Sn2Sb2Se5 in Cm, +1.6% (001) biaxial strain by PBEsol => a-axis lattice constant 13.21 Å, unit-cell parameter b 5.904 Å, unit-cell edge length c 9.286 Å, ρ_calc 5.765 g cm⁻³, average nearest-neighbor distance ⟨d_NN⟩ 2.767 Å, distance from selenium to the closest atom in its first coordination shell 2.718 Å